| Compound | Space group | Case | Theory | Remark | Result |
|---|---|---|---|---|---|
| Hf2WVO8 | C2/m | -3% biaxial strain in the (001) plane | MACE-MPA-0 (machine-learned potential) | - | total energy per atom referenced to zero strain 16.33 meV per atom; avg. in-plane stress (+ = tension) -6.990 GPa |
| Ta3WMo3 | R3m | -2.25% biaxial strain in the (0001) plane, other dimensions held | EAM (force field) | - | total energy per atom referenced to zero strain 29.83 meV per atom; avg. in-plane stress (+ = tension) -13.46 GPa |
| Ga2TeSe | P-3m1 | -1.5% uniaxial strain along [1-100] | MACE-MPA-0+D3(BJ) (machine-learned potential) | - | total energy per atom referenced to zero strain 1.193 meV per atom; uniaxial stress σ (positive in tension) -0.944 GPa |
| KLi3GeO4 | P-1 | -1.5% biaxial strain in the (001) plane | r2SCAN meta-GGA | doubtful: it includes the strain energy of another functional's geometry | total energy per atom referenced to zero strain 4.127 meV per atom |
| IrCo | R-3m | +1.2% uniaxial strain along [0001] | MACE-MPA-0 (machine-learned potential) | - | total energy per atom referenced to zero strain 2.324 meV per atom; uniaxial stress σ (positive in tension) 4.713 GPa |
| ZnMnSeS | P3m1 | +0.8% biaxial strain in the (0001) plane | MACE-MPA-0 (machine-learned potential) | - | total energy per atom referenced to zero strain 0.709 meV per atom; avg. in-plane stress (+ = tension) 0.613 GPa |
| MoWS4 | - | 2D sheet, +1.5% biaxial strain in its plane | Stillinger-Weber (force field) | - | total energy per atom referenced to zero strain 5.514 meV per atom; mean normal membrane stress (tension positive) 2.014 N/m |
| WS2 | - | sheet, -2% biaxial strain in its plane | CHGNet 0.3.0 (machine-learned potential) | - | total energy per atom referenced to zero strain 7.291 meV per atom; mean normal membrane stress (tension positive) -1.995 N/m |
| Si2CGe | P3m1 | +0.8% uniaxial strain along [11-20] | DFT (PBEsol) | doubtful | total energy per atom referenced to zero strain 0.111 meV per atom |
| InGa2AlO6 | R3 | +2.4% biaxial strain in the (0001) plane, other dimensions held | DFT (PBEsol) | - | total energy per atom referenced to zero strain 17.52 meV per atom; avg. in-plane stress (+ = tension) 11.38 GPa |
| TiNbCo4Al2 | P-4m2 | +0.5% biaxial strain in the (001) plane | DFT (PBE) | - | total energy per atom referenced to zero strain 0.446 meV per atom; avg. in-plane stress (+ = tension) 1.292 GPa |
| SnGeSi4N8 | Pm | +2.4% uniaxial strain along [100] | PET-OMAD-S (machine-learned potential) | - | total energy per atom referenced to zero strain 3.681 meV per atom; uniaxial stress σ (positive in tension) 4.326 GPa |
| Ga2PAs | Cm | +3.6% biaxial strain in the (010) plane, other dimensions held | DFT (PBEsol) | - | total energy per atom referenced to zero strain 27.98 meV per atom; avg. in-plane stress (+ = tension) 5.496 GPa |
| HfPtSe4 | P2/m | -3% biaxial strain in the (100) plane | PBE+D3(BJ) | - | total energy per atom referenced to zero strain 15.05 meV per atom; avg. in-plane stress (+ = tension) -3.511 GPa |
| Fe2CoNi | Pmmm | +3% biaxial strain in the (100) plane | EAM (force field) | - | total energy per atom referenced to zero strain 16.79 meV per atom; avg. in-plane stress (+ = tension) 7.535 GPa |
| wurtzite aluminium nitride | P63mc | -0.5% uniaxial strain along [0001] | MEAM (force field) | - | total energy per atom referenced to zero strain 0.198 meV per atom; uniaxial stress σ (positive in tension) -1.196 GPa |
| Co3Te4 | Fd-3m | +3% biaxial strain in the (001) plane | DFT (PBE) | doubtful | total energy per atom referenced to zero strain 13.45 meV per atom |
| Ta2Ru2IrCo3 | C2/m | +1.5% biaxial strain in the (001) plane | PET-MAD-S 1.6 (machine-learned potential) | - | total energy per atom referenced to zero strain 9.926 meV per atom; avg. in-plane stress (+ = tension) 7.647 GPa |
| zinc-blende AlP | F-43m | +1.5% biaxial strain in the (001) plane | PET-OMAD-S (machine-learned potential) | - | total energy per atom referenced to zero strain 3.235 meV per atom; avg. in-plane stress (+ = tension) 1.690 GPa |
| zinc-blende aluminium arsenide | - | +1.6% biaxial strain in the (110) plane | GFN1-xTB (tight binding) | - | total energy per atom referenced to zero strain 4.024 meV per atom; avg. in-plane stress (+ = tension) 1.864 GPa |
| hexagonal barium titanium oxide | P63/mmc | +2.25% shear strain between [0001] and [1-100] | rigid-ion Morse (force field) | - | total energy per atom referenced to zero strain 1.341 meV per atom; shear component of the stress tensor 1.436 GPa |
| Ga2S2Se | Imm2 | +2.4% biaxial strain in the (100) plane | DFT (PBEsol) | - | total energy per atom referenced to zero strain 5.030 meV per atom; avg. in-plane stress (+ = tension) 1.583 GPa |
| NbNi9Al2 | P4/mmm | +1.5% uniaxial strain along [100] | DFT (PBEsol) | - | total energy per atom referenced to zero strain 1.320 meV per atom; uniaxial stress σ (positive in tension) 2.744 GPa |
| D019 Ti3Ga | P63/mmc | -1.5% uniaxial strain along [11-20] | r2SCAN meta-GGA | - | total energy per atom referenced to zero strain 1.453 meV per atom; uniaxial stress σ (positive in tension) -2.100 GPa |
| Sn3C2Ge | I-4m2 | +1% uniaxial strain along [110] | DFT (PBE) | - | total energy per atom referenced to zero strain 0.491 meV per atom; uniaxial stress σ (positive in tension) 0.909 GPa |
| La4AgAuCu2Se8 | P2 | +1.5% uniaxial strain along [010] | DFT (PBEsol) | - | total energy per atom referenced to zero strain 0.558 meV per atom; uniaxial stress σ (positive in tension) 0.525 GPa |
| Hf3ZrN4 | R-3m | +3% biaxial strain in the (10-10) plane | DFT (PBE) | doubtful | total energy per atom referenced to zero strain 30.52 meV per atom |
| spinel cadmium gallium oxide | - | -1% biaxial strain in the (001) plane | DFT (PBEsol) | - | total energy per atom referenced to zero strain 1.339 meV per atom; avg. in-plane stress (+ = tension) -1.615 GPa |
| In3GaN4 | Pm | +2% biaxial strain in the (001) plane | PBEsol+D3(BJ) | - | total energy per atom referenced to zero strain 7.888 meV per atom; avg. in-plane stress (+ = tension) 4.322 GPa |
| Zr2NbRu3Si3 | Amm2 | -2% uniaxial strain along [010] | PET-OMAD-S (machine-learned potential) | - | total energy per atom referenced to zero strain 4.388 meV per atom; uniaxial stress σ (positive in tension) -4.968 GPa |
| SnGe6Si | P3m1 | -1.5% uniaxial strain along [0001] | PET-MAD-S 1.6 (machine-learned potential) | - | total energy per atom referenced to zero strain 1.893 meV per atom; uniaxial stress σ (positive in tension) -1.739 GPa |
| Nb2WMo | Cmm2 | -0.8% uniaxial strain along [100] | PET-MAD-S 1.6 (machine-learned potential) | - | total energy per atom referenced to zero strain 0.686 meV per atom; uniaxial stress σ (positive in tension) -1.631 GPa |